{"compound": "LaGaO3", "space_group": "Pm-3m", "method": "HSE06+BSE", "spectral reflectance at 589 nm [%]": 14.37, "589 nm refractive index": 2.221}
{"compound": "Ta₅Mn₄Ni", "space_group": "P4/mmm, no. 123", "system": "under 16 GPa", "method": "PBEsol", "spectral reflectance at 589 nm [%]": 60.13, "193 nm refractive index": 1.465}
{"compound": "Nb₄HgAlC₂", "space_group": "P6̄m2, no. 187", "method": "r2SCAN", "spectral reflectance at 589 nm [%]": 45.87, "589 nm refractive index": 3.263, "extinction coefficient k at 589 nm": 2.437, "193 nm refractive index": 1.998, "extinction coefficient k at 193 nm": 2.279}
{"compound": "Pb₂Cd₃SnTe₆", "space_group": "P3m1, no. 156", "method": "r2SCAN", "spectral reflectance at 589 nm [%]": 55.76, "589 nm refractive index": 5.181, "193 nm refractive index": 1.435, "extinction coefficient k at 193 nm": 1.619}
{"compound": "Y₂Zn₁₇", "space_group": "R3̄m, no. 166", "system": "-1.2% (0001) biaxial strain", "method": "PBEsol", "spectral reflectance at 589 nm [%]": 59.20, "589 nm refractive index": 4.040, "extinction coefficient k at 589 nm": 3.769, "193 nm refractive index": 0.463, "extinction coefficient k at 193 nm": 2.182}
{"compound": "orthorhombic CV₂", "system": "under 5 GPa", "method": "PBEsol", "spectral reflectance at 589 nm [%]": 58.21, "589 nm refractive index": 3.673, "extinction coefficient k at 589 nm": 3.650, "193 nm refractive index": 1.920, "extinction coefficient k at 193 nm": 2.827}
{"compound": "CaCu₄SbAs", "space_group": "Cmmm, no. 65", "system": "under 12 GPa", "method": "PBEsol", "spectral reflectance at 589 nm [%]": 53.18, "589 nm refractive index": 3.481, "extinction coefficient k at 589 nm": 3.108, "193 nm refractive index": 1.573, "extinction coefficient k at 193 nm": 1.986}
{"compound": "Cu₃S₂Se", "space_group": "P4̄m2, no. 115", "method": "PBEsol", "spectral reflectance at 589 nm [%]": 83.26, "589 nm refractive index": 0.241, "extinction coefficient k at 589 nm": 2.051, "193 nm refractive index": 1.846, "extinction coefficient k at 193 nm": 1.703}
{"compound": "Cs₅AuO₂S", "space_group": "P4/mmm, no. 123", "method": "r2SCAN", "spectral reflectance at 589 nm [%]": 12.09, "589 nm refractive index": 2.063, "extinction coefficient k at 589 nm": 0.060, "193 nm refractive index": 1.611, "extinction coefficient k at 193 nm": 0.916}
{"compound": "VWTa₂C₄", "space_group": "R3̄m, no. 166", "method": "OFR2", "spectral reflectance at 589 nm [%]": 51.66, "589 nm refractive index": 2.506, "extinction coefficient k at 589 nm": 2.906, "193 nm refractive index": 2.127, "extinction coefficient k at 193 nm": 2.372}
{"compound": "Ti₄TaAl₅", "space_group": "P4/mmm, no. 123", "method": "PBEsol", "spectral reflectance at 589 nm [%]": 49.44, "589 nm refractive index": 2.999, "extinction coefficient k at 589 nm": 2.781, "193 nm refractive index": 1.692, "extinction coefficient k at 193 nm": 2.840}
{"compound": "KRuBi₂O₆", "space_group": "R3, no. 146", "system": "-3.6% equibiaxial strain in (0001), other strain components zero", "method": "r2SCAN", "remark": "doubtful", "spectral reflectance at 589 nm [%]": 23.21, "589 nm refractive index": 2.227, "extinction coefficient k at 589 nm": 1.090, "193 nm refractive index": 2.338, "extinction coefficient k at 193 nm": 1.620}
{"compound": "Cs₂TcF₆", "space_group": "P3̄m1, no. 164", "method": "r2SCAN", "spectral reflectance at 589 nm [%]": 6.377, "589 nm refractive index": 1.676, "extinction coefficient k at 589 nm": 0.000, "193 nm refractive index": 1.620, "extinction coefficient k at 193 nm": 0.025}
{"compound": "V₃B₂", "space_group": "P4/mbm, no. 127", "system": "+0.8% (001) biaxial strain", "method": "r2SCAN", "remark": "doubtful: two programs disagree under PBEsol", "spectral reflectance at 589 nm [%]": 53.50, "extinction coefficient k at 589 nm": 3.131, "extinction coefficient k at 193 nm": 2.584}
{"compound": "TaS2", "space_group": "R-3m", "system": "at 2 GPa", "method": "LDA", "spectral reflectance at 589 nm [%]": 33.66, "589 nm refractive index": 1.580, "extinction coefficient k at 589 nm": 1.694, "193 nm refractive index": 2.474, "extinction coefficient k at 193 nm": 2.265}
{"compound": "AlBiO₃", "space_group": "C2/m, no. 12", "system": "+1% (001) biaxial strain", "method": "HSE06+BSE", "spectral reflectance at 589 nm [%]": 17.13, "589 nm refractive index": 2.412}
{"compound": "YbFCl", "space_group": "P4/nmm, no. 129", "system": "under 12 GPa", "method": "HSE06+BSE", "spectral reflectance at 589 nm [%]": 10.21, "589 nm refractive index": 1.939}
{"compound": "B2 TiPt", "space_group": "Pm3̄m, no. 221", "method": "r2SCAN+rVV10", "spectral reflectance at 589 nm [%]": 36.38, "589 nm refractive index": 1.506, "extinction coefficient k at 589 nm": 1.786, "193 nm refractive index": 1.614, "extinction coefficient k at 193 nm": 1.902}
{"compound": "Sr₂LuInTe₄", "space_group": "P2/m, no. 10", "system": "under 2 GPa", "method": "PBEsol", "spectral reflectance at 589 nm [%]": 34.09, "589 nm refractive index": 3.554, "extinction coefficient k at 589 nm": 0.910, "193 nm refractive index": 1.168, "extinction coefficient k at 193 nm": 2.124}
{"compound": "TaNi₇", "space_group": "C2/m, no. 12", "method": "r2SCAN", "spectral reflectance at 589 nm [%]": 61.66, "589 nm refractive index": 3.185, "extinction coefficient k at 589 nm": 3.964, "193 nm refractive index": 1.076, "extinction coefficient k at 193 nm": 2.111}
{"compound": "Pt₅Al₆", "space_group": "Immm, no. 71", "method": "r2SCAN", "spectral reflectance at 589 nm [%]": 55.24, "589 nm refractive index": 2.283, "extinction coefficient k at 589 nm": 3.103, "extinction coefficient k at 193 nm": 1.663}
{"compound": "MnRh", "space_group": "Pm3̄m, no. 221", "method": "WC", "spectral reflectance at 589 nm [%]": 55.36, "589 nm refractive index": 3.258, "extinction coefficient k at 589 nm": 3.326, "193 nm refractive index": 0.899, "extinction coefficient k at 193 nm": 1.948}
{"compound": "CaBi₂NbO₆", "space_group": "R3, no. 146", "method": "PBEsol", "spectral reflectance at 589 nm [%]": 17.00, "589 nm refractive index": 2.304, "extinction coefficient k at 589 nm": 0.434, "193 nm refractive index": 1.817, "extinction coefficient k at 193 nm": 1.807}
{"compound": "CaSc₂CSn", "space_group": "P4/mmm, no. 123", "method": "PBEsol", "spectral reflectance at 589 nm [%]": 46.11, "589 nm refractive index": 3.665, "extinction coefficient k at 589 nm": 2.333, "193 nm refractive index": 1.200, "extinction coefficient k at 193 nm": 1.631}
{"compound": "ordered Hf₀.₅Zr₀.₅I₂Cl", "space_group": "C2, no. 5", "system": "+1% (001) biaxial strain", "method": "r2SCAN+D3(BJ)", "spectral reflectance at 589 nm [%]": 13.10, "589 nm refractive index": 2.133, "extinction coefficient k at 589 nm": 0.054, "193 nm refractive index": 2.108, "extinction coefficient k at 193 nm": 0.894}
{"compound": "AlB2-type TaB₂", "system": "+3% equibiaxial strain in (101̄0), other strain components zero", "method": "PBEsol", "spectral reflectance at 589 nm [%]": 70.63, "589 nm refractive index": 2.014, "extinction coefficient k at 589 nm": 4.283, "193 nm refractive index": 2.204, "extinction coefficient k at 193 nm": 2.064}
{"compound": "AlB2-type HfB₂", "space_group": "P6/mmm, no. 191", "method": "PBEsol", "spectral reflectance at 589 nm [%]": 52.80, "589 nm refractive index": 3.628}
{"compound": "SnPTe₃", "space_group": "P2₁/m, no. 11", "system": "fixed SnAsTe₃ cell", "method": "TPSS", "spectral reflectance at 589 nm [%]": 51.99, "589 nm refractive index": 3.313, "extinction coefficient k at 589 nm": 3.000, "193 nm refractive index": 0.961, "extinction coefficient k at 193 nm": 1.887}
{"compound": "Fe₃NiN₄", "space_group": "P4̄3m, no. 215", "method": "PBEsol", "spectral reflectance at 589 nm [%]": 67.24, "extinction coefficient k at 589 nm": 4.197, "193 nm refractive index": 1.220}
{"compound": "Pb3Be3S2Se4", "space_group": "Cm", "system": "-1.5% uniaxial strain along [010]", "method": "HSE06", "remark": "doubtful: the k-mesh, or the interpolation on it, may be too coarse", "spectral reflectance at 589 nm [%]": 27.21, "589 nm refractive index": 3.181, "extinction coefficient k at 589 nm": 0.030}
{"compound": "BaYCrNiO₅", "space_group": "P4mm, no. 99", "method": "PBEsol", "spectral reflectance at 589 nm [%]": 21.80, "589 nm refractive index": 2.278, "extinction coefficient k at 589 nm": 0.952, "193 nm refractive index": 2.003, "extinction coefficient k at 193 nm": 0.933}
{"compound": "In2AlP3", "space_group": "C2/m", "system": "+2.25% biaxial strain in the (001) plane, other dimensions held", "method": "r2SCAN", "spectral reflectance at 589 nm [%]": 51.90, "589 nm refractive index": 3.992, "extinction coefficient k at 589 nm": 2.878, "193 nm refractive index": 1.078, "extinction coefficient k at 193 nm": 2.409}